Compound	Case	Theory	Remark	Result
amorphous Al₂O₃ with 7.2 OH/nm²	reaction Mo(C6H6)2 → Mo(C6H6)* + C6H6 at a full inhibitor layer of aniline (bound by aniline + OH* → C6H6N* + H2O; 4.5 per nm²), less one molecule per cell,, 1.11 nm² surface unit cell, gas-phase pressure of 10 Pa	transition-state theory on r²SCAN+rVV10	not checked against measurements; a structure isn't fully relaxed; from a constrained structure, not a true saddle; one patch of a glass that a learned potential made; the constraint may raise the top; the slab has a lower form; with estimated vibrations	log10 of the net rate per site in s⁻¹, ignoring competing reactions (150 °C) -50.9; log10 of the net rate per site in s⁻¹, ignoring competing reactions (250 °C) -41.0; log10 of the net rate per site in s⁻¹, ignoring competing reactions (350 °C) -34.2
bare Ru(0001)	reaction [C6H17N2Si]* + TiCl4 → Cl* + [C6H17N2Si]TiCl3* at a full inhibitor layer of bis(dimethylamino)dimethylsilane (bound by SiMe2(NMe2)2 → SiC6H17N2* + ½ H2; 1.9 per nm²), 1.57 nm² cell, gas at 10 Pa	transition-state theory on optB88-vdW//r²SCAN+rVV10	not checked against measurements; from a constrained structure, not a true saddle; the adsorbed precursor is ionized, so this holds only at about one per cell; the product can fall back, so it assumes a further step that takes 1 s; with estimated vibrations	log10 of the net rate per site in s⁻¹, ignoring competing reactions (150 °C) -5.4; log10 of the net rate per site in s⁻¹, ignoring competing reactions (250 °C) -6.8; log10 of the net rate per site in s⁻¹, ignoring competing reactions (350 °C) -7.7
amorphous HfO₂ with 6.7 OH/nm²	reaction O-[C6H15Si]* + HfCp(NMe2)3 → O-Hf(C5H5)(NMe2)2* + [C6H15Si]NMe2 (HfCp(NMe2)3 = (cyclopentadienyl)tris(dimethylamido)hafnium) at a full inhibitor layer of butyl(dimethylamino)dimethylsilane (bound by SiMe2(nBu)(NMe2) + H* → SiC6H15* + C2H7N; 2.5 per nm²), less one molecule per cell,, 1.19 nm² surface unit cell, gas-phase pressure of 10 Pa	transition-state theory on ωB97M-V//r²SCAN+rVV10	not checked against measurements; from a constrained structure, not a true saddle; one patch of a glass that a learned potential made; the final products' energy is unknown; with estimated vibrations	log10 of the net rate per site in s⁻¹, ignoring competing reactions (150 °C) -36.4; log10 of the net rate per site in s⁻¹, ignoring competing reactions (250 °C) -30.6; log10 of the net rate per site in s⁻¹, ignoring competing reactions (350 °C) -26.6
beta-Si₃N₄ (0001) with 6.0 OH and 6.0 NH groups per nm²	reaction O-[C3H9Si]* + HfCl4 → O-HfCl3* + [C3H9Si]Cl at a full inhibitor layer of (dimethylamino)trimethylsilane (bound by SiMe3(NMe2) + H* → SiC3H9* + C2H7N; 2.0 per nm²), less one molecule per cell,, 1.50 nm² surface unit cell, gas-phase pressure of 10 Pa	transition-state theory on optB88-vdW//r²SCAN+rVV10	not checked against measurements; the slab has a lower form; with estimated vibrations	log10 of the net rate per site in s⁻¹, ignoring competing reactions (150 °C) -28.5; log10 of the net rate per site in s⁻¹, ignoring competing reactions (250 °C) -20.5; log10 of the net rate per site in s⁻¹, ignoring competing reactions (350 °C) -15.2
amorphous SiO₂ with 4.1 OH/nm²	reaction O-H* + Hf(NMe2)4 → O-Hf(NMe2)3* + HNMe2 (Hf(NMe2)4 = tetrakis(dimethylamido)hafnium) at a full inhibitor layer of (3-aminopropyl)triethoxysilane (bound by APTES + H* → SiC7H18NO2* + C2H6O; 1.4 per nm²), 1.45 nm² surface unit cell, gas-phase pressure of 10 Pa	transition-state theory on ωB97M-V//r²SCAN+rVV10	not checked against measurements; from a constrained structure, not a true saddle; one patch of a glass that a learned potential made; the slab has a lower form; with estimated vibrations	log10 of the net rate per site in s⁻¹, ignoring competing reactions (150 °C) 4.1; log10 of the net rate per site in s⁻¹, ignoring competing reactions (250 °C) 3.6; log10 of the net rate per site in s⁻¹, ignoring competing reactions (350 °C) 2.7
amorphous Ta2O5 with 4.7 OH per nm²	reaction [C2H5O]* + Ru(tmm)(CO)3 → [C2H5O]Ru(tmm)(CO)2* + CO (Ru(tmm)(CO)3 = tricarbonyl(trimethylenemethane)ruthenium) at a full inhibitor layer of ethanol (bound by EtOH + OH* → C2H5O* + H2O; 4.7 per nm²), 1.27 nm² cell, gas at 10 Pa	transition-state theory on ωB97M-V//r²SCAN+rVV10	not checked against measurements; from a constrained structure, not a true saddle; one patch of a glass that a learned potential made; the slab has a lower form; the true top may be higher; with estimated vibrations	log10 of the net rate per site in s⁻¹, ignoring competing reactions (150 °C) -19.6; log10 of the net rate per site in s⁻¹, ignoring competing reactions (250 °C) -16.0; log10 of the net rate per site in s⁻¹, ignoring competing reactions (350 °C) -13.5
clean W(110) surface	reaction BuCN → C5H8N* + H* (by C-H scission; BuCN = pentanenitrile), 1.13 nm² surface unit cell, gas-phase pressure of 10 Pa	transition-state theory on rev-vdW-DF2//r²SCAN+rVV10	this method missed its lab check on sticking probabilities; assumes that the H is carried off	log10 of the net rate per site in s⁻¹, ignoring competing reactions (150 °C) 4.3; log10 of the net rate per site in s⁻¹, ignoring competing reactions (250 °C) 4.4; log10 of the net rate per site in s⁻¹, ignoring competing reactions (350 °C) 4.4; log10 of the net rate per site in s⁻¹, ignoring competing reactions (450 °C) 4.3
clean Mo(110) surface	reaction HfCl4 → HfCl3* + Cl* at a full inhibitor layer of 3-hexyne (bound by hexyne → C6H9* + ½ H2; 3.3 per nm²), less one molecule per cell,, 1.54 nm² surface unit cell, gas-phase pressure of 10 Pa	transition-state theory on optB88-vdW//r²SCAN+rVV10	not checked against measurements; from a constrained structure, not a true saddle; the rate leaves out the wait in a deeper state, so may be far too fast; the top may be a constrained point on the way into the layer; with estimated vibrations	log10 of the net rate per site in s⁻¹, ignoring competing reactions (150 °C) 1.4; log10 of the net rate per site in s⁻¹, ignoring competing reactions (250 °C) 1.2; log10 of the net rate per site in s⁻¹, ignoring competing reactions (350 °C) 0.1
Cu₂O(100) model of the Cu native oxide, with 5.6 bridging OH sites per nm²	reaction O-[C4H12NSi]* + HfCl4 → O-HfCl3* + [C4H12NSi]Cl at a full inhibitor layer of bis(dimethylamino)dimethylsilane (bound by SiMe2(NMe2)2 + H* → SiC4H12N* + C2H7N; 1.4 per nm²), 1.43 nm² surface unit cell, gas-phase pressure of 10 Pa	transition-state theory on optB88-vdW//r²SCAN+rVV10	not checked against measurements; with estimated vibrations	log10 of the net rate per site in s⁻¹, ignoring competing reactions (150 °C) -10.9; log10 of the net rate per site in s⁻¹, ignoring competing reactions (250 °C) -6.5; log10 of the net rate per site in s⁻¹, ignoring competing reactions (350 °C) -5.0
clean Cu(111) surface	reaction Ru(EtCp)2 → C14H17Ru* + H* (by C-H scission; Ru(EtCp)2 = bis(ethylcyclopentadienyl)ruthenium) at a full inhibitor layer of hexanethiol (bound by HexSH → C6H13S* + ½ H2; 6.1 per nm²), less one molecule per cell,, 1.48 nm² surface unit cell, gas-phase pressure of 10 Pa	transition-state theory on r²SCAN+rVV10	not checked against measurements; a higher saddle may lie on the way; an unconfirmed saddle; assumes that the H is carried off; the inhibitors move aside, over an unknown barrier; with estimated vibrations	log10 of the net rate per site in s⁻¹, ignoring competing reactions (150 °C) -24.9; log10 of the net rate per site in s⁻¹, ignoring competing reactions (250 °C) -20.2; log10 of the net rate per site in s⁻¹, ignoring competing reactions (350 °C) -17.0
amorphous TiO₂ with 4.1 OH/nm²	reaction O-H* + MoCl5 → O-MoCl4* + HCl at a full inhibitor layer of aniline (bound by aniline + OH* → C6H6N* + H2O; 2.7 per nm²), less one molecule per cell,, 1.46 nm² surface unit cell, gas-phase pressure of 10 Pa	transition-state theory on rev-vdW-DF2//r²SCAN+rVV10	not checked against measurements; from a constrained structure, not a true saddle; its electronic state is in doubt; one patch of a glass that a learned potential made; the products lie above the transition state; with estimated vibrations	log10 of the net rate per site in s⁻¹, ignoring competing reactions (250 °C) 3.9; log10 of the net rate per site in s⁻¹, ignoring competing reactions (400 °C) 3.4; log10 of the net rate per site in s⁻¹, ignoring competing reactions (550 °C) 2.7
bare TiN(100)	reaction [C6H5N]H* + Hf(NMe2)4 → [C6H5N]Hf(NMe2)3* + HNMe2 (Hf(NMe2)4 = tetrakis(dimethylamido)hafnium) at a full inhibitor layer of aniline (bound by aniline → C6H6N* + ½ H2; 4.5 per nm²), less one molecule per cell,, 1.78 nm² cell, gas at 10 Pa	transition-state theory on optB88-vdW//r²SCAN+rVV10	not checked against measurements; from a constrained structure, not a true saddle; with estimated vibrations	log10 of the net rate per site in s⁻¹, ignoring competing reactions (150 °C) -15.4; log10 of the net rate per site in s⁻¹, ignoring competing reactions (250 °C) -12.9; log10 of the net rate per site in s⁻¹, ignoring competing reactions (350 °C) -11.6